Within DD-r²SCANH with spin-orbit coupling, SnC2O6 [Pa-3, no. 205] is found to have an excess of the smallest direct bandgap over the fundamental bandgap at the DD-r2SCANH level of 0.00 eV.
Within DD-r²SCANH with spin-orbit coupling, HfScNaO4 [Pmc21, no. 26] is found to have an excess of the smallest direct bandgap over the fundamental bandgap at the DD-r2SCANH level of 0.00 eV.
Within DD-r²SCANH with spin-orbit coupling, Mg3Sb2 [P-3m1] is found to have an excess of the smallest direct bandgap over the fundamental bandgap at the DD-r2SCANH level of 1.25 eV.
AlScCO [R-3m, no. 166] was studied in DD-r²SCANH, where its excess of the smallest direct bandgap over the fundamental bandgap at the DD-r2SCANH level equals 1.06 eV.
Within DD-r²SCANH with spin-orbit coupling, LuNa3F6 [R3, no. 146] is found to have an excess of the smallest direct bandgap over the fundamental bandgap at the DD-r2SCANH level of 0.00 eV.
Within DD-r²SCANH with spin-orbit coupling, ordered Mg0.75Hg0.25S [P-43m, no. 215] is found to have an excess of the smallest direct bandgap over the fundamental bandgap at the DD-r2SCANH level of 0.00 eV.
Within DD-r²SCANH with spin-orbit coupling, CdAg2SiTe4 [I-42m, no. 121] is found to have an excess of the smallest direct bandgap over the fundamental bandgap at the DD-r2SCANH level of 0.00 eV.
Within DD-r²SCANH with spin-orbit coupling, In2TeS4 [I4/m] is found to have an excess of the smallest direct bandgap over the fundamental bandgap at the DD-r2SCANH level of 0.23 eV.
Within DD-r²SCANH with spin-orbit coupling, SrHfO3 [Pnma] is found to have an excess of the smallest direct bandgap over the fundamental bandgap at the DD-r2SCANH level of 0.00 eV.
Ba2Sb2O7 [P-1, no. 2] was studied in DD-r²SCANH with spin-orbit coupling, where its excess of the smallest direct bandgap over the fundamental bandgap at the DD-r2SCANH level equals 0.08 eV.
Within DD-r²SCANH with spin-orbit coupling, Mg2GeSiN4 [Pmn21] is found to have an excess of the smallest direct bandgap over the fundamental bandgap at the DD-r2SCANH level of 0.00 eV.
AgAl3As2Te2 [P-4m2] was studied in DD-r²SCANH with spin-orbit coupling, where its excess of the smallest direct bandgap over the fundamental bandgap at the DD-r2SCANH level equals 0.04 eV.
PtAgO2 [P2/m, no. 10] was studied in DD-r²SCANH with spin-orbit coupling, where its excess of the smallest direct bandgap over the fundamental bandgap at the DD-r2SCANH level equals 0.26 eV.
Cs5Ga3Se7 [C2/m] was studied in DD-r²SCANH with spin-orbit coupling, where its excess of the smallest direct bandgap over the fundamental bandgap at the DD-r2SCANH level equals 0.02 eV.
Within DD-r²SCANH with spin-orbit coupling, InClF2 [P42/mnm, no. 136] is found to have an excess of the smallest direct bandgap over the fundamental bandgap at the DD-r2SCANH level of 0.22 eV.
Within DD-r²SCANH with spin-orbit coupling, KLiSe2O7 [P-1] is found to have an excess of the smallest direct bandgap over the fundamental bandgap at the DD-r2SCANH level of 0.00 eV.